Calculated properties

* bare anatase TiO2(101), F atom (in C5HF6O2; bonded to C; one of 6 alike) of reacted hexafluoroacetylacetone (enol) (split into C5HF6O2 (on Ti) and H (on O)), coverage 0.86 per nm²: r2SCAN+rVV10 (remark: other products may be lower) internuclear distance of the fluorine-carbon bond 1.35 Å, vertical distance above the highest heavy atom of the adsorbate-free surface 4.2 Å